DFT results

compound & system & functional & remark & result \\
\hline
α-cristobalite SiO2(101) with 4.9 single silanols per nm² & reaction Mg-O-H* + Zr(NMe2)4 → Mg-O-Zr(NMe2)3* + HNMe2 (next cycle's ligand exchange; following O-H* + MgCp2 → O-Mg(C5H5)* + CpH and then O-Mg(C5H5)* + H2O → O-Mg(OH)* + CpH; the grafted Mg is bonded to two O and one OH of the surface), 1.63 nm² cell & rev-vdW-DF2//r2SCAN+rVV10 & not checked against measurements; the starting surface has a lower form & final-state energy with the by-product desorbed, referenced to the isolated reactants -1.41 eV; energy of the adsorbed products relative to the separated reactants, prior to desorption -2.59 eV; energy change on desorption of the product molecule (adsorbed → gas) 1.18 eV \\
bare monoclinic HfO2(-111) & band of the antisymmetric N-C stretch of CH3 bonded to N (mixed with the rock of CH3 bonded to N; the lower in wavenumber of 2 such; one mode per cell) at the reacting site after the step SiMe2(NMe2)2 → SiMe2(NMe2)* + NMe2*, 1.3 nm² cell & PBEsol & not checked against measurements; the product may have lower forms; rough, from few k-points & integrated IR absorption intensity per cell, summed over both in-plane polarisations 22 km/mol \\